In in I$\bar{4}$3d, (001) slab, 5.6 Å film
functional: DFT (LDA)
remark: doubtful: it includes the strain energy of another functional's geometry
specific surface energy: 0.58 J/m2
measured: In (phase not stated): mean surface energy = 0.674 J/m² (high temperature, printed temperature unit doubtful)

TiMo in P21/m, (001) surface, 15.2 Å film
functional: EAM (force field)
specific surface energy: 1.68 J/m2

marcasite-type RuTe$_2$, (010) slab, 16.0 Å film
functional: DFT-PBEsol
specific surface energy: 1.17 J/m2

barium platinum germanide BaPtGe in P2$_1$3, (001) slab, 6.8 Å film
functional: DFT-PBE
specific surface energy: 0.81 J/m2

ThCr2Si2-type BaPd$_2$As$_2$, (100) slab, 4.5 Å film
functional: PET-OMAD-S (machine-learned potential)
specific surface energy: 0.64 J/m2

ordered Ta$_{0.4}$Nb$_{0.6}$N in Amm2, (010) slab, 14.8 Å film
functional: WC
remark: doubtful: it includes the strain energy of another functional's geometry
specific surface energy: 3.52 J/m2

GaAlNP in P3m1, (11$\bar{2}$0) slab, 5.3 Å film
functional: DFT (LDA)
remark: doubtful: it includes the strain energy of another functional's geometry
specific surface energy: 0.88 J/m2

orthorhombic FeTe$_2$, (010) slab, 18.5 Å film
functional: PET-MAD-S 1.6 (machine-learned potential)
specific surface energy: 0.82 J/m2

ordered ZnS$_{0.5}$Te$_{0.5}$ in P3m1, (11$\bar{2}$0) slab, 4.0 Å film
functional: r2SCAN+D3(BJ)
remark: doubtful: it includes the strain energy of another functional's geometry
specific surface energy: 0.34 J/m2

rock salt KCl, (001) slab, 15.6 Å film
functional: DFT-PBEsol
specific surface energy: 0.13 J/m2
measured: surface energy = 0.11 J/m² ((001) face, extrapolated to 0 K, cleavage or contact angle)

PdNi3 in Pmmn, (100) surface, 6.2 Å film
functional: DFT (LDA)
remark: doubtful: it includes the strain energy of another functional's geometry
specific surface energy: 2.43 J/m2

In$_3$P$_2$As in I$\bar{4}$m2, (100) slab, 6.3 Å film
functional: PBE+D4
remark: doubtful: it includes the strain energy of another functional's geometry
specific surface energy: 0.79 J/m2